DFT results

| Formula | Space group | Case | Functional | Remark | Result |
|---|---|---|---|---|---|
| In3GaN4 | Cm | Sn on In's site, site 2a at 0.49 0 0.49, in equilibrium with the phases into which the crystal would decompose | r²SCAN with HSE06 band edges | further charges may be stable; Its formation energy is below zero at every Fermi level, so either the crystal takes up this defect in bulk, or a competing phase that would limit it isn't listed | defect formation energy with EF halfway between the VBM and CBM -0.95 eV |
| Al4CaO7 | C2/c | N_O defect, site 8f at 0.19 0.44 0.08 | r²SCAN with HSE06 band edges | - | acceptor ionization energy (0/-1) 2.37 eV; (0/-1) thermodynamic transition level below the conduction band edge 3.46 eV |
| Ti0.75Hf0.25 | P63/mmc | random alloy | r2SCAN | - | mixing energy 29.5 meV/atom; interaction parameter Ω 0.157 eV per shared site; density ρ 7.19 g/cc; relative excess volume V^E/V_Vegard 0.6 % |
| ScNbO4 | Pnc2 | N on O's site, site 4c at 0.34 0.74 0.57, in the growth that favours it most | r²SCAN with HSE06 band edges | further charges may be stable | E_f(q = +3, EF = E_VBM) -2.89 eV; E_f(q = +2, EF = E_VBM) -0.80 eV; E_f(q = +1, EF = E_VBM) 1.31 eV; E_f(q = 0, EF = E_VBM) 2.81 eV; E_f(q = -1, EF = E_VBM) 4.50 eV |
| GaNi2Y2 | Immm | (101) slab, top layer Ga, then Y and, on the other side, top layer Y, then 2 Ni | r2SCAN | - | average surface formation energy 1.55 J/m^2; mean tensile surface stress τ (in-plane average) 1.4 N/m |
| AuF4Li | C2/c | Cl_F defect, site 8f at 0.13 0.34 0.18 | DD-RSH-CAM | - | (+1/0) thermodynamic transition level above the valence band edge 2.50 eV; donor ionization energy (+1/0) 5.53 eV |
| β-GeSe2 | P21/c | (001) surface, ending in 3 Se over 2 Se, from the bulk band edges | HSE06 | - | ionization potential 6.30 eV |
| Cd0.371Zn0.629Te | F-43m | random alloy | r²SCAN+rVV10 | - | formation enthalpy -0.52 eV per atom |